Q: What does BLYP give for VW3Si4 (Pmm2) (remark: doubtful: it includes the strain energy of another functional's geometry)?
A: The formation energy is 0.1 eV atom⁻¹.